Simulation summary

La$_{2}$Ru$_{12}$P$_{7}$ [P$\bar{6}$], ruthenium-99 Mössbauer spectra; r2SCAN; mean isomer shift against Ru metal: -0.44 mm/s